First-principles data

Formula & Symmetry & System & Functional & Remark & Result \\
\hline
SrSn3Sb4 & Pnma & neutral Sr vacancy, Sr-rich & r²SCAN+rVV10 & - & unrelaxed formation energy 3.81 eV \\
Cd1 Ge2 Nd2 & P4/mbm & neutral germanium vacancy defect, at the Ge-rich extreme & r2SCAN meta-GGA & - & unrelaxed formation energy 2.08 eV \\
brownmillerite Ca$_2$MnAlO$_5$ & - & neutral aluminum vacancy defect, at the Al-rich extreme & r²SCAN+U & - & unrelaxed formation energy 12.15 eV; change of net moment -3 μB \\
Cu1 Fe1 In2 Rh4 & P4/mmm & neutral rhodium vacancy defect, at the Rh-rich extreme & r2SCAN meta-GGA & - & unrelaxed formation energy 1.24 eV; change of net moment -0.8 μB \\
BaHI & P4/nmm & neutral I vacancy, I-rich & r²SCAN+rVV10 & - & unrelaxed formation energy 3.74 eV; change of net moment 1 μB \\
Ba1 Nb4 O6 & P4/mmm & neutral niobium vacancy defect, 2e site (0, 0.5, 0.5), under Nb-rich conditions & r2SCAN meta-GGA & - & unrelaxed formation energy 3.42 eV; change of net moment 0.0 μB \\
SrAg4Sb2 & R-3m & neutral Sb vacancy, Sb-rich & r2SCAN meta-GGA & ends as Ag on Sb's site beside a vacancy of Ag & unrelaxed formation energy 2.07 eV; change of net moment 0.0 μB \\
Ge1 Mn1 Ta1 & P$\bar{6}$2m & neutral tantalum vacancy defect, at the Ta-rich extreme & r2SCAN meta-GGA & - & unrelaxed formation energy 2.26 eV; change of net moment -0.1 μB \\
Mg4 N4 Ti1 & P$\bar{1}$ & neutral titanium vacancy defect, at the Ti-rich extreme & r2SCAN meta-GGA & - & unrelaxed formation energy 12.24 eV; change of net moment 2 μB \\
As2 Ba3 Cr2 O5 Sc2 & I4/mmm & neutral oxygen vacancy defect, 8g (0, 0.5, 0.08), oxygen-rich growth & r2SCAN meta-GGA & - & unrelaxed formation energy 6.22 eV; change of net moment 0.0 μB \\
Ba3 O9 W2 & R$\bar{3}$m & neutral oxygen vacancy defect, 9e site (0.5, 0, 0), under O-rich conditions & r2SCAN meta-GGA & - & unrelaxed formation energy 6.07 eV; change of net moment 0.0 μB \\
fibrous red phosphorus & P$\bar{1}$ & neutral vacancy, 2i site at (0.04, 0.95, 0.42), P-rich conditions & r²SCAN+rVV10 & - & unrelaxed formation energy 2.79 eV; change of net moment 1 μB \\
In1 Ni2 Zr2 & P4/mbm & neutral zirconium vacancy defect, at the Zr-rich extreme & r2SCAN meta-GGA & - & unrelaxed formation energy 3.87 eV; change of net moment 0.0 μB \\
Mg2Ir3Sb & P-3m1 & neutral Ir vacancy, site 2d at 1/3 2/3 0.66, Ir-rich & r2SCAN meta-GGA & - & unrelaxed formation energy 0.14 eV; change of net moment 0.0 μB \\
Al3 Fe2 Si3 & P2$_1$/c & neutral aluminum vacancy defect, 4e site (0.49, 0.05, 0.17), under Al-rich conditions & r2SCAN meta-GGA & ends as Si on Al's site beside a vacancy of Si & unrelaxed formation energy 2.13 eV; change of net moment 0.0 μB \\
Bi4 Mg1 Ni2 & Cmcm & neutral magnesium vacancy defect, at the Mg-rich extreme & r²SCAN+rVV10 & - & unrelaxed formation energy 1.41 eV; change of net moment 0.0 μB \\
tetraindium tritelluride & Pnnm & neutral indium vacancy defect, 4g (0.11, 0.43, 0), indium-rich growth & r²SCAN+rVV10 & - & unrelaxed formation energy 0.53 eV \\
Ca2 Mg1 O3 & P$\bar{3}$m1 & neutral oxygen vacancy defect, under O-rich growth conditions, lattice site 2d (1/3, 2/3, 0.85) & r2SCAN meta-GGA & - & unrelaxed formation energy 7.21 eV; change of net moment 0.0 μB \\
Sr7Zr(BO3)6 & R-3 & neutral O vacancy, site 18f at 0.05 0.87 0.16, O-rich & r2SCAN meta-GGA & - & unrelaxed formation energy 6.56 eV; change of net moment 0.0 μB \\
Ce1 Pd2 Sn2 & P2$_1$/m & neutral palladium vacancy defect, 2e site (0.79, 0.25, 0.0), under Pd-rich conditions & r2SCAN meta-GGA & - & unrelaxed formation energy 1.54 eV; change of net moment 0.0 μB \\
Mg2Si & Pnma & neutral Mg vacancy, site 4c at 0.03 0.25 0.17, Mg-rich & r2SCAN meta-GGA & - & unrelaxed formation energy 1.71 eV \\
Li1 Pm1 Sm1 Zn1 & P4mm & neutral zinc vacancy defect, at the Zn-rich extreme & r2SCAN meta-GGA & - & unrelaxed formation energy 1.79 eV; change of net moment without 4f moments 0.2 μB \\
Hf1 O8 Zr3 & P$\bar{1}$ & neutral oxygen vacancy defect, 2i site at (0.05, 0.98, 0.38), O-rich conditions & r2SCAN meta-GGA & - & unrelaxed formation energy 6.62 eV; change of net moment 0.0 μB \\
6H-Ba$_3$ZnSb$_2$O$_9$ & - & neutral oxygen vacancy defect, 12k position, fractional coordinates 0.17, 0.34, 0.58, O-rich chemical potentials & r2SCAN meta-GGA & - & unrelaxed formation energy 4.30 eV; change of net moment 0.0 μB \\
Al1 Ga5 Ti4 & P4/m & neutral titanium vacancy defect, at the Ti-rich extreme & r2SCAN meta-GGA & - & unrelaxed formation energy 2.34 eV; change of net moment 0.0 μB \\
L12 Sc$_3$In & - & neutral indium vacancy defect, at the In-rich extreme & r2SCAN meta-GGA & - & unrelaxed formation energy 3.74 eV; change of net moment 2.6 μB \\
Al1 In7 P8 & F$\bar{4}$3m & neutral phosphorus vacancy defect, 16e site (0.88, 0.88, 0.88), under P-rich conditions & r²SCAN+rVV10 & - & unrelaxed formation energy 3.44 eV; change of net moment 1 μB \\
B2 Ir1 V2 & Pnnm & neutral boron vacancy defect, 4g (0.38, 0.27, 0), boron-rich growth & r2SCAN meta-GGA & - & unrelaxed formation energy 1.99 eV; change of net moment 0.0 μB \\
Cu1 Hg2 In1 S4 & Pmn2$_1$ & neutral sulfur vacancy defect, 2a site (0, 0.16, 0.65), S-rich conditions & r2SCAN meta-GGA & - & unrelaxed formation energy 2.96 eV; change of net moment 0.0 μB \\
Al3 Fe4 & I4/mmm & neutral iron vacancy defect, 4e site (0, 0, 0.14), under Fe-rich conditions & r2SCAN meta-GGA & - & unrelaxed formation energy 1.76 eV; change of net moment 2.1 μB \\
Ca3 Ir1 O6 & P2$_1$/c & neutral oxygen vacancy defect, 4e site (0.4, 0.22, 0.07), under O-rich conditions & r2SCAN meta-GGA & - & unrelaxed formation energy 4.04 eV \\
Ge4 La3 Li4 & Immm & neutral germanium vacancy defect, 4i site at (0, 0, 0.21), Ge-rich conditions & r2SCAN meta-GGA & - & unrelaxed formation energy 2.23 eV \\